- atomic hydrogen adsorbed on NiAl(110) exposing both Al and Ni atoms: rev-vdW-DF2 closest H(ads)–Ni(surf) contact 1.69 Å, closest H(ads)–Al(surf) contact 2.01 Å